{"compound": "Zr4CN3", "space_group": "Pm-3m", "method": "rev-vdW-DF2", "formation energy [eV/atom]": -1.75}